First-principles data

When PdPtZn4 in #12 is calculated with r2SCAN, the average partial charge on palladium by Bader partitioning is -0.55 e, the average partial charge on platinum by Bader partitioning is -0.99 e and the average partial charge on zinc by Bader partitioning is 0.38 e.
We ran r2SCAN on F6Fr3Lu in #87 and found that its average partial charge on francium by Bader partitioning is 0.93 e, its average partial charge on lutetium by Bader partitioning is 2.33 e and its average partial charge on fluorine by Bader partitioning is -0.85 e.
We ran r2SCAN on CrMoV6 in #65 and found that its average partial charge on vanadium by Bader partitioning is 0.25 e, its average partial charge on molybdenum by Bader partitioning is -1.05 e and its average partial charge on chromium by Bader partitioning is -0.47 e.
We ran r²SCAN+rVV10 on Cl12GeSn5 in #12 and found that its average partial charge on tin by Bader partitioning is 1.34 e, its average partial charge on germanium by Bader partitioning is 1.19 e and its average partial charge on chlorine by Bader partitioning is -0.66 e.
We ran r2SCAN on Ir9LaY2 in #166 and found that its average partial charge on lanthanum by Bader partitioning is 1.63 e, its average partial charge on yttrium by Bader partitioning is 1.79 e and its average partial charge on iridium by Bader partitioning is -0.58 e.
When Ga3Ir2Mg3Rh in #189 is calculated with r2SCAN, the average partial charge on magnesium by Bader partitioning is 1.61 e, the average partial charge on rhodium by Bader partitioning is -1.25 e, the average partial charge on iridium by Bader partitioning is -1.98 e and the average partial charge on gallium by Bader partitioning is 0.13 e.
We ran r2SCAN on Au8Ge2In3 in #12 and found that its average partial charge on gold by Bader partitioning is -0.44 e, its average partial charge on indium by Bader partitioning is 0.83 e and its average partial charge on germanium by Bader partitioning is 0.53 e.
We ran r2SCAN on ScMg2TiCu4 in P4/mmm and found that its average partial charge on scandium by Bader partitioning is 1.49 e, its average partial charge on magnesium by Bader partitioning is 1.55 e, its average partial charge on titanium by Bader partitioning is 1.27 e and its average partial charge on copper by Bader partitioning is -1.47 e.
We ran r2SCAN on Be2O8P2Pb in #14 and found that its average partial charge on lead by Bader partitioning is 1.57 e, its average partial charge on beryllium by Bader partitioning is 1.77 e, its average partial charge on phosphorus by Bader partitioning is 3.90 e and its average partial charge on oxygen by Bader partitioning is -1.61 e.
We ran r2SCAN on NiSe4Zr2 in #12 and found that its average partial charge on nickel by Bader partitioning is 0.49 e, its average partial charge on zirconium by Bader partitioning is 1.85 e and its average partial charge on selenium by Bader partitioning is -1.05 e.
When Ag15AlIn4 in #123 is calculated with r2SCAN, the average partial charge on silver by Bader partitioning is -0.18 e, the average partial charge on indium by Bader partitioning is 0.44 e and the average partial charge on aluminum by Bader partitioning is 1.00 e.
We ran r2SCAN on Cl3Li13N10P4 in #225 and found that its average partial charge on lithium by Bader partitioning is 0.90 e, its average partial charge on phosphorus by Bader partitioning is 3.53 e, its average partial charge on nitrogen by Bader partitioning is -2.29 e and its average partial charge on chlorine by Bader partitioning is -0.93 e.